Task: estimate the ωB97M-V//ωB97X-D3(BJ) result for Cl atom loss from gas-phase BClBr2⁻ to give BBr2⁻ (remark: not checked against measurements).
Answer: D(0 K) 4.11 eV

Task: estimate the ωB97M-V//ωB97X-D3(BJ) result for the gas-phase dissociation CuCp⁺ → Cu⁺ + Cp (remark: not checked against measurements).
Answer: D(0 K) 2.56 eV

Q: What does ωB97M-V//ωB97X-D3(BJ) give for the gas-phase dissociation MoCl(OEt)⁺ → MoCl⁺ + OEt (remark: not checked against measurements; a structure keeps a stray imaginary mode)?
A: The D(0 K) is 4.16 eV.

Task: estimate the ωB97M-V//ωB97X-D3(BJ) result for the gas-phase dissociation SiH3(hfac)⁺ (in loosely held pieces) → SiH2(hfac) + H⁺ (hfac: hexafluoroacetylacetonato) (remark: not checked against measurements).
Answer: D(0 K) 5.92 eV